Computed values

According to r2SCAN meta-GGA, an O atom (bonded to 1 Ga and 3 Zn; 2.52 Å from the defect) at an O vacancy holding one H (charge -1; as H on metal; the missing O was bonded to 1 Ga and 3 Zn; nearest metals Zn at 1.7 Å, Ga at 1.7 Å, Zn at 1.8 Å, Zn at 2.1 Å and Zn at 3.7 Å) in amorphous Ga-Zn oxide (Ga:Zn = 1:1) (remark: such values missed their lab check; a learned potential made the glass; it may ionize in a larger cell; metals trap two of the electrons; the sign means little, as η is near 1) has a ¹⁷O C_Q of -1.94 MHz and a quadrupole asymmetry parameter η of 0.98.

At the LAK on r2SCAN geometries level, an O atom (bonded to 2 In and 1 Ga; 1.87 Å from the defect) at interstitial H (charge -1; as a hydroxyl; nearest metals In at 2.5 Å, Ga at 2.6 Å, In at 2.6 Å, In at 2.7 Å and In at 3.3 Å) in amorphous InGaO_x (In/Ga = 2/1) (remark: such values missed their lab check; a learned potential made the glass; metals trap two of the electrons, and in HSE06 such forms are almost never as stable as charge +1) shows a ¹⁷O C_Q of 4.83 MHz.